crystal; case; theory; remark; result
reaction ZrCpCl3* + Si* → ZrCpCl2* + SiCl* on Si-terminated ZrSi2(021) (axes c < a < b); -; r²SCAN+rVV10//rev-vdW-DF2; this method puts whole depositions too far uphill; ΔE of reaction with adsorbates at infinite separation -0.71 eV
single quintuple layer of Ga₂SeTe₂ in the α-In₂Se₃ type with Se-Ga-Te-Ga-Te atomic sheets from the bottom; polar initial geometry, 4-coordinated metal lower and 6-coordinated metal upper, then relaxed; LDA; "not checked against measurements; another form is lower than the polar one"; a 3.899 angstrom
F⁻-induced Si–O bond scission in the SiO₂ model cluster Si(OH)₂F-OSiH₃ in water; extra explicit waters: 2, etchant: 1 M, mechanism: associative; PBE0-D3(BJ)/SMD//B3LYP-D4; this method missed its lab check; "overall free-energy barrier ΔG‡ (25 °C, largest climb from the reactants or any earlier minimum) 48.9 kJ mol⁻¹; log10 k (Eyring, per bond, k in s⁻¹, 25 °C, 1 M etchant) 4.2"
alpha-Al₂O₃; C at the Al position complexed with Ca at the Al position (CAl–CaAl), charge +1, spin 1/2, about C1 symmetry, nucleus: Al with 6 O at 1.84 to 1.97 Å, 3.85 Å from the atom with the most spin; PBEsol on HSE06 geometries; "a lower, rearranged state exists; the sign means little, as η is near 1"; ²⁷Al quadrupolar coupling constant 1.91 MHz
Cl at a subsurface interstitial site of Si-terminated TaSi₂(101̄2); areal chlorine concentration 1.0 nm⁻², lowest-energy configuration with the atom 2.15–4.3 Å below the surface; rev-vdW-DF2; metastable, as a structure with a displaced host atom lies over 1 eV lower; "maximum atomic displacement d_max in the host 0.81 angstrom; host-lattice distortion energy E_dist 4.29 eV"
chlorinated monoclinic HfO2(-111), with 2.3 terminal Cl and 6.9 bridging Cl per nm²; one impact of a neutral 15 eV Ar atom, incident along the normal, aimed at a point 0.1 Å from the highest Hf atom, on a line that passes 0.10 Å from Hf at the top and 1.27 Å from O 1.5 Å below the top, slab at 0 K; RPBE molecular dynamics; "not checked against measurements; one trajectory, not a mean"; "max. Ar depth relative to the highest host atom (positive below, negative above) -1.76 angstrom; greatest recoil energy of any of the slab's atoms 2.98 eV"
low-density amorphous InGaZnO₄ (5.53 g/cm³); "nearest metal to an H on metal at an O vacancy holding one H (charge -1; with two electrons trapped on metals)"; HSE06 ΔSCF on r²SCAN geometries; "not checked against measurements; a learned potential made the glass; some sites may ionize in a larger cell; some sites aren't minima in HSE06; most sites are probably less stable than at charge +1"; In 3d ΔBE spread (1σ over the 4 selected sites that are In) 0.14 eV
m-ZrO₂; Cr at the Zr position (CrZr), charge 0, spin 1, about C1 symmetry, nucleus: O with 1 Cr at 2.02 Å and 3 Zr at 2.19 to 2.30 Å, 2.02 Å from the atom with the most spin; HSE06; -; "¹⁷O A-tensor eigenvalue of smallest magnitude 1.42 MHz; intermediate-magnitude principal value of the ¹⁷O hyperfine tensor -2.67 MHz; principal component of A(¹⁷O) with the largest absolute value 6.74 MHz; core-polarization contribution to the ¹⁷O isotropic hyperfine coupling constant -1.64 MHz"
cleavage of the silicon–bromine bond by aqueous F⁻ on a halogen-etched silicon surface modeled as a Si(SiH₃)₃–Br cluster; extra explicit waters: 4, etchant: 1 M, mechanism: associative; B3LYP-D4/C-PCM; "this method missed its lab check; rough, as its top isn't a saddle"; free energy rise between the two structures that determine the ωB97M-V barrier (25 °C) 36.4 kJ mol⁻¹
thermal ALD of Rh on Rh(111) from RhH(PF3)4, then HCHO; doses: 10 Pa for 2 s then 100 Pa for 10 s, with 5 s purges; a mean-field microkinetic model on optB88-vdW//rev-vdW-DF2 (worse than guessing on published processes); "this model missed its lab check; self-limited growth, with solid C favoured; the precursor alone deposits more if its residues can form a compound; growth that counts as self-limited may still rise with the dose"; net Rh gain per ALD cycle at a substrate temperature of 200 °C 12 atoms/nm²
pristine Mo(110); band of the antisymmetric Si-C stretch of CH3 bonded to Mo and Si (one mode per cell) at the reacting site after the step SiHMe3 → SiMe3* + H*, supercell cross-section 1.1 nm²; PBEsol; the product may have lower forms; average bond length for the stretching mode 1.920 angstrom
W(NtBu)2(NMe2)2 adsorbed on bare In0.5Ga0.5As(110); adsorbed without dissociation, 0.51/nm²; RPBE-D3//r²SCAN+rVV10; "the same calculation in r2SCAN+rVV10 missed its lab check; the alloy is an ordered stand-in"; binding energy to the surface (negative if bound) -1.15 eV